Ta₂NbN₃ (#189) | DFT (PBE) | formation energy: -1.18 eV atom⁻¹
SrCaMg₄ (#186) | PET-OMat-S (machine-learned potential) | formation energy: -0.10 eV atom⁻¹
Ga₂AlPAs₂ (#156) | r2SCAN meta-GGA | formation energy: -0.54 eV atom⁻¹
LaSnPt₂ (#123) | DFT (PBE) | formation energy: -0.74 eV atom⁻¹
YAu₂Cd (#225) | MS2 (remark: doubtful: it includes the strain energy of another functional's geometry) | formation energy: -0.70 eV atom⁻¹
Li₂H₂AsCl (#25) | PET-OMat-S (machine-learned potential) | formation energy: -0.67 eV atom⁻¹
SrGaAl₂As (#156) | LAK (remark: doubtful: it includes the strain energy of another functional's geometry) | formation energy: -0.41 eV atom⁻¹
PtIrGeSi (#31) | MACE-MPA-0 (machine-learned potential) | formation energy: -0.57 eV atom⁻¹